First-principles data

Q: What does DFT (r2SCAN) give for Nb2AsP in C2?
A: The a is 10.74 angstrom, the cell parameter along the b axis is 11.61 angstrom and the unit cell dimension c is 4.809 angstrom.

Task: estimate the r2SCAN+D3(BJ) result for a Sn-for-Ga substitution (Sn_Ga) (site 1 of 8) in Ga8TeSe4S3 in P3m1 (1 of 24 replaced).
Answer: a 3.760 angstrom, unit cell dimension c 31.91 angstrom, ⟨d⟩ from the doped site to its 4 NNs 2.648 angstrom and relative variation of the volume per atom 1.395 %

Q: What does hybrid DFT (HSE06) give for a Sb-for-Zn substitution (Sb_Zn) in Ba2ZnO2Cl2 in C2/m (1 of 6 replaced)?
A: The a is 11.57 angstrom, the cell parameter along the b axis is 4.192 angstrom, the unit cell dimension c is 8.139 angstrom, the ⟨d⟩ from the doped site to its 2 NNs is 1.946 angstrom and the relative variation of the volume per atom is 2.987 %.

Task: estimate the DFT (r2SCAN) result for Ca4Hf4Ge4O19Cl in C2.
Answer: a 14.38 angstrom, cell parameter along the b axis 9.224 angstrom and unit cell dimension c 6.729 angstrom

Q: What does DFT (r2SCAN) give for a Na-for-Mg substitution (Na_Mg) in Mg2Sc3MnS8 in R-3m (1 of 4 replaced)?
A: The a is 7.522 angstrom, the unit cell dimension c is 18.26 angstrom, the ⟨d⟩ from the doped site to its 4 NNs is 2.576 angstrom and the relative variation of the volume per atom is 0.932 %.

Task: estimate the DFT (r2SCAN) result for Y3Ge4 in Cmcm.
Answer: a 4.073 angstrom, cell parameter along the b axis 10.67 angstrom, unit cell dimension c 14.26 angstrom, mass per unit volume 5.974 g/cm^3, average nearest-neighbor distance 2.784 angstrom and Ge–neighbour distance averaged over the 8 closest atoms 2.929 angstrom

Task: estimate the r2SCAN+D3(BJ) result for a P-for-S substitution (P_S) (site 2 of 6) in ScAs3S6 in P21/m (1 of 24 replaced).
Answer: a 10.86 angstrom, cell parameter along the b axis 3.520 angstrom, unit cell dimension c 11.49 angstrom, ⟨d⟩ from the doped site to its 2 NNs 2.367 angstrom and relative variation of the volume per atom 1.285 %

Q: What does DFT (PBEsol) give for Ga substituting for Si in MnFeSi2 in Fm-3m (1 in 16)?
A: The a is 5.512 angstrom, the ⟨d⟩ from the doped site to its 8 NNs is 2.426 angstrom and the relative variation of the volume per atom is 0.896 %.

Q: What does DFT (r2SCAN) give for In3Al5P6Sb2 in Cm?
A: The a is 7.085 angstrom, the cell parameter along the b axis is 4.091 angstrom and the unit cell dimension c is 27.11 angstrom.

Task: estimate the DFT (r2SCAN) result for Sr2Pd3 in C2/c.
Answer: a 5.592 angstrom, cell parameter along the b axis 10.09 angstrom and unit cell dimension c 8.299 angstrom

Q: What does DFT (PBEsol) give for a Cl-for-Be substitution (Cl_Be) (site 2 of 2) in BeP2 in C2/c (1 of 8 replaced)?
A: The a is 10.03 angstrom, the cell parameter along the b axis is 10.05 angstrom, the unit cell dimension c is 8.110 angstrom, the ⟨d⟩ from the doped site to its 4 NNs is 2.895 angstrom and the relative variation of the volume per atom is 4.431 %.

Task: estimate the hybrid DFT (HSE06) result for YSc4GaN6 in P3m1.
Answer: a 3.203 angstrom, unit cell dimension c 15.51 angstrom, mass per unit volume 5.091 g/cm^3, average nearest-neighbor distance 2.240 angstrom and Ga–neighbour distance averaged over the 6 closest atoms 2.187 angstrom

Q: What does DFT (PBEsol) give for K2UO4 in I4/mmm?
A: The a is 4.318 angstrom and the unit cell dimension c is 13.17 angstrom.
In experiments on it, a = 4.332, c = 13.138 Å (K2NiF4 type).

Task: estimate the DFT (r2SCAN) result for a Hf-for-Sn substitution (Hf_Sn) in chalcopyrite ZnSnP2 in I-42d (1 of 8 replaced).
Answer: a 5.651 angstrom, unit cell dimension c 11.32 angstrom, ⟨d⟩ from the doped site to its 4 NNs 2.501 angstrom and relative variation of the volume per atom 0.092 %

Task: estimate the hybrid DFT (HSE06) result for Ag2ZnGeS4 in Pmn21.
Answer: a 7.514 angstrom, cell parameter along the b axis 7.117 angstrom, unit cell dimension c 6.522 angstrom, mass per unit volume 4.589 g/cm^3, average nearest-neighbor distance 2.316 angstrom and shortest interatomic distance d_min 2.212 angstrom
Experiment gives Ag2ZnGeS4 (tetragonal) a density of 4.6799 g/cm³ (calculated from X-ray lattice parameters).

Task: estimate the DFT (r2SCAN) result for MgZrRh in Pnma.
Answer: a 5.619 angstrom, cell parameter along the b axis 4.729 angstrom and unit cell dimension c 8.201 angstrom

Task: estimate the DFT (r2SCAN) result for Ag4CuIn in P4/mmm.
Answer: a 2.980 angstrom and unit cell dimension c 11.63 angstrom

Q: What does DFT (PBEsol) give for hexagonal TbH3O3?
A: The a is 6.284 angstrom, the unit cell dimension c is 3.508 angstrom, the mass per unit volume is 5.813 g/cm^3, the average nearest-neighbor distance is 1.180 angstrom and the shortest interatomic distance d_min is 0.976 angstrom.
When TbH3O3 (P63/m) is measured, a = 6.28, c = 3.57 Å (hexagonal) and the density is 5.72 g/cm³.

Q: What does DFT (r2SCAN) give for a Pb-for-Li substitution (Pb_Li) (site 2 of 5) in Li4WO5 in P-1 (1 of 16 replaced)?
A: The a is 5.127 angstrom, the cell parameter along the b axis is 5.329 angstrom, the unit cell dimension c is 8.297 angstrom, the ⟨d⟩ from the doped site to its 6 NNs is 2.455 angstrom and the relative variation of the volume per atom is 12.31 %.

Q: What does DFT (r2SCAN) give for a Zr-for-Lu substitution (Zr_Lu) in CsLuTe2 in P63/mmc (1 of 8 replaced)?
A: The a is 4.439 angstrom, the unit cell dimension c is 17.77 angstrom, the ⟨d⟩ from the doped site to its 6 NNs is 3.004 angstrom and the relative variation of the volume per atom is -0.985 %.

Task: estimate the DFT (r2SCAN) result for a Ti-for-Sc substitution (Ti_Sc) (4-fold site) in Sc2CrC2 in C2/m (1 of 12 replaced).
Answer: a 10.17 angstrom, cell parameter along the b axis 4.672 angstrom, unit cell dimension c 6.197 angstrom, ⟨d⟩ from the doped site to its 4 NNs 2.181 angstrom and relative variation of the volume per atom -1.627 %

Task: estimate the DFT (r2SCAN) result for a Ge-for-Au substitution (Ge_Au) in TiAu2 in I4/mmm (1 of 18 replaced).
Answer: a 3.417 angstrom, unit cell dimension c 8.688 angstrom, ⟨d⟩ from the doped site to its 10 NNs 2.817 angstrom and relative variation of the volume per atom 0.206 %

Q: What does DFT (r2SCAN) give for F substituting for S (next to 2 Hf) in Sr2HfS4 in Pbam (1 in 16)?
A: The a is 7.390 angstrom, the cell parameter along the b axis is 11.96 angstrom, the unit cell dimension c is 3.948 angstrom, the ⟨d⟩ from the doped site to its 2 NNs is 2.313 angstrom and the relative variation of the volume per atom is -0.215 %.

Q: What does DFT (r2SCAN) give for a Se-for-Li substitution (Se_Li) in ilmenite-type LiNbO3 (1 of 8 replaced)?
A: The a is 5.274 angstrom, the unit cell dimension c is 14.46 angstrom, the ⟨d⟩ from the doped site to its 6 NNs is 2.575 angstrom and the relative variation of the volume per atom is 4.217 %.